| compound | space group | theory | heat of formation [eV/atom] |
|---|---|---|---|
| SBr2 | I-4 | r2SCAN+D4 | 0.07 |